According to DFT (PBEsol), rhombohedral magnesium cyanamide (R-3m) (+1% uniaxial strain along [0001]) has an elastic strain energy of 1.159 meV per atom and a uniaxial stress (tension positive) of 3.499 GPa.
According to DFT (r2SCAN), tetragonal SnSi5 (I-4m2) (-1.5% uniaxial strain along [001]) has an elastic strain energy of 1.785 meV per atom and a uniaxial stress (tension positive) of -1.688 GPa.
At the SevenNet-l3i5 (machine-learned potential) level, tetragonal MgSnP2 (I-42d) (+3.6% uniaxial strain along [110], other dimensions held) shows an elastic strain energy of 9.634 meV per atom and a uniaxial stress (tension positive) of 3.277 GPa.
According to PET-OMat-S+D3(BJ) (machine-learned potential), orthorhombic CuGaSeTe (I212121) (+1.6% biaxial strain in the (100) plane) has an elastic strain energy of 2.352 meV per atom and an average in-plane normal stress (+ tensile, − compressive) of 0.984 GPa.
At the DFT (r2SCAN) level, rhombohedral ordered Cd0.25Zn0.75O (R3m) (-2.4% biaxial strain in the (11-20) plane, other dimensions held) (remark: doubtful: two programs disagree under PBEsol) shows an elastic strain energy of 14.69 meV per atom.
According to MACE-MPA-0 (machine-learned potential), Ca2InSbO6 (C2/m) (+0.8% biaxial strain in the (100) plane) has an elastic strain energy of 1.393 meV per atom and an average in-plane normal stress (+ tensile, − compressive) of 2.105 GPa.
At the SCC-DFTB (tight binding) level, cubic carbon (Fd-3m) (+2.4% uniaxial strain along [111], other dimensions held) shows an elastic strain energy of 13.06 meV per atom and a uniaxial stress (tension positive) of 29.77 GPa.
According to EAM (force field), orthorhombic TaW3Mo4 (Pmmm) (+1.5% biaxial strain in the (100) plane) has an elastic strain energy of 10.56 meV per atom and an average in-plane normal stress (+ tensile, − compressive) of 6.937 GPa.
At the MACE-MPA-0 (machine-learned potential) level, A15 V3Au (-1.2% biaxial strain in the (001) plane) shows an elastic strain energy of 2.009 meV per atom and an average in-plane normal stress (+ tensile, − compressive) of -2.327 GPa.
According to DFT (r2SCAN), tetragonal ordered Mg0.5Cd0.5Te (P-4m2) (+2.4% biaxial strain in the (001) plane, other dimensions held) has an elastic strain energy of 9.480 meV per atom and an average in-plane normal stress (+ tensile, − compressive) of 1.842 GPa.
According to CHGNet 0.3.0 (machine-learned potential), rocksalt hafnium nitride (+1.6% uniaxial strain along [111], other dimensions held) has an elastic strain energy of 2.393 meV per atom and a uniaxial stress (tension positive) of 4.134 GPa.
At the DFT (r2SCAN) level, Ca3SeC3 (P-6m2) (+1% biaxial strain in the (0001) plane) shows an elastic strain energy of 1.888 meV per atom and an average in-plane normal stress (+ tensile, − compressive) of 1.658 GPa.
According to DFT (PBEsol), monoclinic ordered Ga0.4Al0.6As (Cm) (-0.8% uniaxial strain along [100]) has an elastic strain energy of 0.559 meV per atom and a uniaxial stress (tension positive) of -0.984 GPa.
At the TM level, rhombohedral Pd3Si2 (R-3m) (+2.4% biaxial strain in the (0001) plane) (remark: doubtful) shows an elastic strain energy of 12.94 meV per atom.
At the DFT (LDA) level, zincblende gallium arsenide (+3.6% uniaxial strain along [111]) shows an elastic strain energy of 11.87 meV per atom and a uniaxial stress (tension positive) of 4.655 GPa.
According to Stillinger-Weber (force field), tetragonal ordered CdS0.6Se0.4 (I-4m2) (-2% uniaxial strain along [001]) has an elastic strain energy of 2.563 meV per atom and a uniaxial stress (tension positive) of -1.568 GPa.
At the hybrid DFT (HSE06) level, SrRu2O6 (P-31m) (+2.25% shear strain between [1-100] and [0001]) (remark: doubtful: the cell isn't fully relaxed) shows an elastic strain energy of 0.467 meV per atom and a shear stress component of 0.411 GPa.
At the DFT (LDA) level, hexagonal ordered Si0.5Ge0.5 (P-6m2) (+1% biaxial strain in the (0001) plane) shows an elastic strain energy of 2.653 meV per atom and an average in-plane normal stress (+ tensile, − compressive) of 2.034 GPa.
According to MACE-MPA-0 (machine-learned potential), Au (Fm-3m) (+1% uniaxial strain along [110]) has an elastic strain energy of 0.299 meV per atom and a uniaxial stress (tension positive) of 0.510 GPa.
At the PET-OMat-S (machine-learned potential) level, cubic gallium nitride (-3% uniaxial strain along [111]) shows an elastic strain energy of 11.81 meV per atom and a uniaxial stress (tension positive) of -10.59 GPa.
At the MEAM (force field) level, monoclinic V4Ni (C2/m) (-1.5% biaxial strain in the (001) plane) shows an elastic strain energy of 5.705 meV per atom and an average in-plane normal stress (+ tensile, − compressive) of -4.693 GPa.
According to GFN1-xTB (tight binding), β-Ga2O3 (C2/m) (+1.5% biaxial strain in the (010) plane) has an elastic strain energy of 3.721 meV per atom and an average in-plane normal stress (+ tensile, − compressive) of 3.465 GPa.
At the DFT (r2SCAN) level, trigonal AcScTeO6 (P312) (+2% uniaxial strain along [0001], other dimensions held) shows an elastic strain energy of 2.840 meV per atom and a uniaxial stress (tension positive) of 3.066 GPa.
According to PET-OMAD-S (machine-learned potential), cubic MgLaCu2 (Fm-3m) (+3.6% biaxial strain in the (111) plane, other dimensions held) has an elastic strain energy of 17.01 meV per atom and an average in-plane normal stress (+ tensile, − compressive) of 3.613 GPa.